First-principles data

## CaMg5As4 (P-3m1)
LDA results
formation energy per atom: -0.81 eV atom⁻¹

## Ni2HfGe2 (I4/mmm)
r²SCAN results
formation energy per atom: -0.48 eV atom⁻¹

## NbOBr₂ (No. 5)
SevenNet-l3i5+D3(BJ) (machine-learned potential) results
formation energy per atom: -1.65 eV atom⁻¹

## SbScO₃ (No. 160)
PBEsol results
formation energy per atom: -2.43 eV atom⁻¹

## LaZr5Al4 (P4/mmm)
WC results
remark: doubtful: it includes the strain energy of another functional's geometry
formation energy per atom: -0.32 eV atom⁻¹

## Rh-Cu-In compound Rh₃CuIn₄ (No. 123)
HSE06 results
formation energy per atom: -0.49 eV atom⁻¹

## Sr-Mg-Ag compound SrMgAg₂ (No. 166)
r²SCAN results
formation energy per atom: -0.24 eV atom⁻¹

## Pt-Ti-Cu compound PtTiCu₂ (No. 65)
optB86b-vdW results
remark: doubtful: it includes the strain energy of another functional's geometry
formation energy per atom: -0.21 eV atom⁻¹